At the r²SCAN level, Ag at the Σ13 (510) symmetric tilt grain boundary about [001] in bcc Mo (A = 0.76 nm² per solute) (remark: this method missed its lab check) shows a segregation energy from a substitutional site in bulk Mo (negative if bound) (most stable site) of -1.19 eV. At the GGA-PBEsol level, Nb at the Mo(110)/Ru(0001) coincidence interface (1.05 nm² of interface per solute atom, supercell with 15:16 surface cells, rotation angle 24.7°, in-plane strains in Ru of 3% and 0.9%) (remark: not checked against measurements; an idealized interface, with no sites tried inside the Ru) shows a segregation energy from a substitutional site in bulk Mo (negative if bound) (most stable site) of -0.11 eV. At the r²SCAN level, Al at the coincidence interface of Mo(110) with TiN(001) (substituting for Mo 3.2 Å from the interface plane, one solute atom per 0.84 nm², matched at 12:10 surface cells, rotated by 26.2°, TiN strained by -1.9% and -4.1%) (remark: not checked against measurements; an idealized interface, with no sites tried inside the TiN) shows a segregation energy from a substitutional site in bulk Mo (negative if bound) of 0.03 eV. According to r²SCAN, Mn segregant at the Al-terminated Mo(110)/α-Al2O3(0001) coincidence interface (substituting on the most compressed Mo site, one solute atom per 0.77 nm², matched at 11:4 surface cells, rotated by 7.1°, Al2O3 strained by 2.4% and -3.9%) (remark: not checked against measurements; an idealized interface, with no sites tried inside the Al2O3; the cell's two interfaces act on each other across the thin layer) has a segregation energy from a substitutional site in bulk Mo (negative if bound) of -0.54 eV. At the r²SCAN level, the Cu atom at the Mo/Ta coincidence interface with Mo(110) ∥ bcc Ta(110) (0.63 nm² of interface per solute atom, supercell with 9:8 surface cells, rotation angle 19.5°, in-plane strains in Ta of 1.1% and 1.1%) (remark: not checked against measurements; an idealized interface, with no sites tried inside the Ta; an atom of the conductor has entered the other material) shows a segregation energy from a substitutional site in bulk Mo (negative if bound) (most stable site) of -0.80 eV. At the r²SCAN level, Ni segregant at the O-terminated Mo(110)/SiO2(0001) coincidence interface (SiO2 as α-quartz) (energetically preferred interstitial site, solute coverage of one atom per 1.19 nm², surface unit cells matched 17:6, relative rotation 4.7°, -0.9% and -4.3% strain on SiO2) (remark: not checked against measurements; an idealized interface, with no sites tried inside the SiO2; the partner has distorted) shows a segregation energy from a substitutional site in bulk Mo (negative if bound) of -1.41 eV. At the RPBE level, interfacial Cl at coincident Mo(110)/3C-SiC(111) (Si-terminated) (one impurity atom per 0.84 nm², near-coincidence match of 6:5 surface cells, in-plane rotation 19.5°, misfit accommodated by straining SiC 2.3% and 0.2%) (remark: not checked against measurements; an idealized interface, with no sites tried inside the SiC) shows a segregation energy from a substitutional site in bulk Mo (negative if bound) (most stable site) of -2.25 eV. According to r²SCAN, Sn at the coincidence interface of Mo(110) with β-Si3N4(0001) (substituting for Mo 3.1 Å from the interface plane, one solute atom per 1.05 nm², matched at 15:2 surface cells, rotated by 19.5°, Si3N4 strained by 3.6% and 1.5%) (remark: not checked against measurements; an idealized interface, with no sites tried inside the Si3N4) has a segregation energy from a substitutional site in bulk Mo (negative if bound) of 0.08 eV. At the r²SCAN level, Re at the Mo(110)/TaN(0001) coincidence interface with Ta-terminated WC-type TaN (solute on the most open Mo site, one per 1.05 nm², 15:14 cell match, 0.4° rotation, TaN strain 1.4% and -0.7%) (remark: not checked against measurements; an idealized interface, with no sites tried inside the TaN) shows a segregation energy from a substitutional site in bulk Mo (negative if bound) of -0.21 eV.